InSb (Pmna, No. 53) by hybrid DFT (HSE06) -> calculated electronic band gap 0.00 eV; vs measured: InSb (sphalerite, F-43m): band gap 0.18 eV (at Γ)
Cd3Cu3TeS3Se2 (Cm, No. 8) by DFT (PBEsol) -> calculated electronic band gap 0.00 eV
KNaLiAg3P2 (R3m, No. 160) by MS2 -> calculated electronic band gap 0.56 eV
Co3Pd4Ni (Pmm2), +1% uniaxial strain along [010] by DFT (PBEsol) -> calculated electronic band gap 0.00 eV